Calculations on the Ti-Be-Bi compound Ti4BeBi2 in I4/mcm, tetragonal with DFT (r2SCAN) yield a calculated band gap of 0.0 eV.
Calculations on Ag2ZrTeO6 in C2/m, monoclinic with hybrid DFT (HSE06) yield a calculated band gap of 3.4 eV.
Calculations on Ge3P4 in P-43m, cubic with hybrid DFT (HSE06) yield a calculated band gap of 0.8 eV.
With hybrid DFT (HSE06), we obtain for K3O(NO2) in I4cm, tetragonal a calculated band gap of 1.3 eV.